First-principles data

Formula	Space group	Case	Functional	1D u_rms (Ag, 298 K, PBEsol) [Å]
BaAg2S2	P-3m1	element: Ag	PBEsol, harmonic	0.144